Computed values

Task: estimate the r²SCAN + spin-orbit coupling result for AgTaTeO6 (P-31c).
Answer: r2SCAN band gap with spin-orbit coupling 1.07 eV

Q: What does DFT (r2SCAN) give for Pt3Ga (P4/mbm)?
A: The color coordinate L* is 82, the redness (a*) is 0.00, the CIELAB b* is -3 and the C* is 3.

Task: estimate the DFT (r2SCAN) result for NbCuGeSi (P4/nmm).
Answer: density of electronic states at εF 0.22 per eV per atom

Task: estimate the r²SCAN+rVV10 shifted to the HSE06 gap result for Zn2GeTe4 (I-42m).
Answer: n(0) 3.05, high-frequency dielectric constant 9.28, n at 589 nm 3.89, birefringence Δn at long wavelengths 0.013, birefringence at a wavelength of 589 nm 0.242 and direct absorption edge (α = 1 μm⁻¹) 1.67 eV

Task: estimate the DFT (r2SCAN) result for VFe6Rh (P4/mmm).
Answer: reflectance at 450 nm 56 %, reflectance at 550 nm 57 %, reflectance at 633 nm 59 % and reflectance at 650 nm 59 %

Q: What does DFT (r2SCAN) give for BaGaH4I (C2/m)?
A: The electron effective mass me* along the b direction is 0.47 m0, the electron m* at 6° relative to the a–b plane normal is 0.50 m0 and the electron effective mass in a direction tilted 6 degrees from the a axis is 2.7 m0.

Q: What does DFT (r2SCAN) give for Ca3Ce2HfP6 (C2/m)?
A: The hafnium electric field gradient (Vzz) is 1.38 ×10²¹ V/m², the ηQ(Hf) is 0.34, the Hf NQCC (absolute value) is 112 MHz and the Hf NQR frequency ν_NQR (highest line) is 23.8 MHz.

Task: estimate the DFT (r2SCAN) result for Ag2(O2)F3 (P-1).
Answer: plasma energy 0.58 eV, Fermi velocity vF (rms) 1.80 ×10⁵ m/s, λ × ρ0 279 ×10⁻¹⁶ Ω m², minimum plasma energy ħω_p 0.13 eV, ωp,max 0.95 eV and electrical resistivity times electron mean free path (ρ·λ) for transport along the best axis 112 ×10⁻¹⁶ Ω m²

Q: What does r²SCAN+rVV10 give for BaSiS3 (C2/c)?
A: The Ba 5p orbital occupancy per atom is 6.0, the mean energy of the filled barium 5p states measured from the valence band edge is -11.75 eV, the Si 3p orbital occupancy per atom is 2.2, the S 3p orbital occupancy per atom is 4.9 and the mean energy of the filled sulfur 3p states measured from the valence band edge is -1.92 eV.

Q: What does DFT (r2SCAN) give for GaHf4S8 (R-3m)?
A: The B0 is 26 GPa.

Q: What does hybrid DFT (HSE06) give for Tl3CeSc2S6 (C2/m)?
A: The theoretical Eg is 1.71 eV.

Task: estimate the DFT (r2SCAN) result for Sr2BiScO6 (P21/c).
Answer: mean Bader charge on strontium atoms 1.63 e, mean Bader charge on bismuth atoms 2.60 e, mean Bader charge on scandium atoms 2.10 e and mean Bader charge on oxygen atoms -1.33 e

Q: What does DFT (r2SCAN) give for La4Ni3C5 (C2/m)?
A: The shear modulus G is 35.9 GPa, the Young modulus is 95.5 GPa, the ν is 0.33, the mass density is 6.51 g/cm3, the bulk modulus of elasticity is 90.9 GPa and the elastic anisotropy (universal index) is 1.7.

Task: estimate the DFT (r2SCAN) result for Sc4PdAl (F-43m).
Answer: ⟨V_Bader⟩(Sc) 15.1 Å^3, ⟨V_Bader⟩(Pd) 33.7 Å^3 and ⟨V_Bader⟩(Al) 31.1 Å^3

Q: What does DFT (r2SCAN) give for TlMnFeS3 (P-1)?
A: The V/N is 23.0 Å^3/atom.

Task: estimate the r²SCAN+rVV10 result for AgSeBr4 (C2/c).
Answer: ⟨V_Bader⟩(Ag) 19.3 Å^3, ⟨V_Bader⟩(Se) 20.2 Å^3 and ⟨V_Bader⟩(Br) 33.0 Å^3

Q: What does DFT (r2SCAN) give for YSc8 (I4/mmm)?
A: The ε2 at 0.5 eV excluding the intraband (Drude) term is 34, the ε2 at 0.75 eV excluding the intraband (Drude) term is 32, the ε2 at 1 eV excluding the intraband (Drude) term is 27, the ε2 at 1.25 eV excluding the intraband (Drude) term is 25, the ε2 at 1.5 eV excluding the intraband (Drude) term is 18 and the ε2 at 2 eV excluding the intraband (Drude) term is 11.

Q: What does r²SCAN+U give for KMnCl3 (P4/mbm)?
A: The bulk modulus divided by modulus of rigidity is 1.99, the longitudinal wave velocity is 4.66 km/s, the transverse acoustic velocity is 2.55 km/s, the Debye sound velocity vD is 2.85 km/s, the Debye temperature is 290 K and the theoretical minimum κL is 0.63 W/(m·K).

Q: What does DFT (r2SCAN) give for YCuSe2 (P3m1)?
A: The formation energy from the elements is -1.42 eV atom⁻¹.

Q: What does r²SCAN+rVV10 give for RbAuThTe3 (Cmcm)?
A: The electron effective mass along a is 0.54 m0, the me* along c is 2.2 m0 and the electron effective mass me* along the b direction is 2.2 m0.

Task: estimate the r²SCAN+rVV10 shifted to the HSE06 gap result for Zr2SeS3 (Pmn21).
Answer: theoretical energy difference ΔE (absorption onset minus band gap) 0.56 eV, direct absorption edge (α = 10 μm⁻¹) 2.28 eV, α at 589 nm (direct transitions only) 1.3 per μm and η_max of an ideal 0.5 μm thick solar cell (direct transitions only) 20.9 %

Task: estimate the DFT (r2SCAN) result for Sc3ZnO (Cmcm).
Answer: reflectance at 450 nm 38 %, reflectance at 550 nm 48 %, reflectance at 633 nm 49 % and reflectance at 650 nm 49 %

Q: What does DFT (r2SCAN) give for MgZn3Al2 (C2/c)?
A: The unscreened free-electron (Drude) plasma energy is 8.81 eV, the lowest of the three principal unscreened plasma energies is 8.60 eV, the ħω of the lowest plasmon is 13.61 eV, the LSPR quality factor −ε′/ε″ (λ = 633 nm) is 1.2, the solar absorptance at zero transmittance is 13 % and the visible light transmittance of a 10 nm film is 11 %.

Q: What does r²SCAN+rVV10 give for CsGdHgSe3 (Cmcm)?
A: The Gd NQCC (absolute value) is 220 MHz and the Gd NQR frequency ν_NQR (highest line) is 111 MHz.